According to DFT-r2SCAN, Nb3MoCN3 [Pmm2] has a DOS within ~0.2 eV of EF of 0.431 states/eV per atom.
According to EAM (force field), Fe7Ni [Im-3m] (+3% uniaxial strain along [110], other dimensions held) has a strain energy of 9.074 meV atom⁻¹ and a uniaxial tensile stress (negative in compression) of 8.037 GPa.
According to MACE-MPA-0 (machine-learned potential), Ni₂Fe₃ [Fmmm, orthorhombic] ((001) in-plane biaxial strain of +1%) has a strain energy of 2.025 meV atom⁻¹ and an avg. in-plane stress (+ = tension) of 2.724 GPa.
At the GFN1-xTB (tight binding) level, ordered Sn₀.₁₂₅Si₀.₈₇₅C [R3m, rhombohedral] ((0001) in-plane biaxial strain of +1%) shows a hole eff. mass (directional harmonic avg.) of 1.892 m0.
According to WC, Ni2Ag3Cu2Ga [Pmmm] (at 3 GPa) has a density of states at the Fermi energy of 0.301 states/eV per atom.
At the PET-MAD-S 1.6 (machine-learned potential) level, Nb4AsP3 [Cm] (-0.8% biaxial strain in the (100) plane) shows a volume per atom of 16 Å³/atom.
According to PBE+U, GdMg₈Li₄ [C2/m, monoclinic] has a formation energy of 0.0 eV/atom.
At the revPBE level, RuRhPtNi [Pmmm] shows a total magnetic moment per atom of 0.0 μ_B/atom.
In the lab, BaTiO3 (P4mm) shows a band gap of 3.3 eV (n-type). According to GW (G0W0 from PBE), tetragonal BTO [P4mm, tetragonal] (-0.8% strain applied along the [001] axis) has a calculated energy gap of 3.3 eV.
At the PET-OMAD-S (machine-learned potential) level, Al₄Zn [Ccce, orthorhombic] shows a formation energy of 0.1 eV/atom.
At the DFT-PBE level, ordered MgS₀.₅Te₀.₅ [P3m1, trigonal] ((11-20) in-plane biaxial strain of +2.4%, no out-of-plane cell relaxation) shows a strain energy of 9.069 meV atom⁻¹ and an avg. in-plane stress (+ = tension) of 2.066 GPa.
At the DFT-PBE level, a 2D sheet of ZrSiCSn (remark: doubtful) shows a work function φ of 4.5 eV.
At the DFT-PBEsol level, ordered Si₀.₅Ge₂.₅N₄ [Pm, monoclinic] (+1.5% uniaxial deformation along [001], cell otherwise fixed) shows an average distance from each atom to its closest neighbor of 1.815 Å, a shortest Ge–X distance (X in the first shell) of 1.828 Å and a maximum first-shell Ge–neighbour separation r_max of 1.887 Å.
According to DFT-PBEsol, Si₅C₃Ge₂ [Cm, monoclinic] (+1.2% strain applied along the [001] axis) has a volume per atom of 14 Å³/atom.
At the DFT-PBE level, ordered K₀.₅Li₀.₅TaO₃ [R3m, rhombohedral] shows a volume per atom of 17 Å³/atom.
According to PBEsol+D3, In2GaAs3 [I-4m2] has a lowest optical phonon frequency at Γ (imaginary shown as negative) of 45.72 cm^-1.